rhombohedral perovskite AlBiO3, (11-20)-plane biaxial strain: +1% by hybrid DFT (HSE06) => lattice constant a 5.399 Å, lattice constant c 13.49 Å, density 8.367 g/cm³, mean distance to the nearest neighbour 1.944 Å, shortest distance from Bi to its first shell of neighbours 2.247 Å, longest distance from Bi to its first shell of neighbours 2.593 Å [observed: unstrained AlBiO3 (perovskite, R3c): density = 8.201 g/cm³ (from unit-cell volume); unstrained AlBiO3 (trigonal, R3c): a = 5.375, c = 13.393 Å]
ZnCd6S2Se5 in No. 160, (0001)-plane biaxial strain: -2.4% by PET-OMat-S (machine-learned potential) => energy relative to the unstrained cell 8.782 meV/atom, mean in-plane stress, positive in tension -2.149 GPa
InAl2P3 in Imm2 by GFN1-xTB (tight binding) => shear modulus (Hill average) 32.07 GPa, Young's modulus (Hill average) 83.36 GPa, Poisson's ratio (Hill average) 0.300, Vickers hardness (empirical estimate) 4.843 GPa, longitudinal speed of sound in a polycrystal 5.963 km/s, transverse speed of sound in a polycrystal 3.189 km/s
MnCaSb2 in No. 129, (001)-plane biaxial strain: +3% by hybrid DFT (HSE06) => net moment 0.0 μB per atom
germanium carbide in No. 160 by DFT (PBEsol) => volume 12 Å³ per atom
Co2FeNi6 in C2/m by MACE-MPA-0 (machine-learned potential) => volume 11 Å³ per atom
AgOsTaO6 in No. 149, (0001)-plane biaxial strain: +2% by DFT (r2SCAN) => density of states within about 0.2 eV of the Fermi level 0.241 states/eV per atom, spin polarisation near the Fermi level 99.62 %, largest spin moment on one atom 1.608 μB, mean in-plane stress, positive in tension 5.779 GPa
Ga3InP2Sb2 in No. 35, P1-ordered by WC (remark: doubtful: it includes the strain energy of another functional's geometry) => energy relative to the Cmm2 order 0.004 meV/atom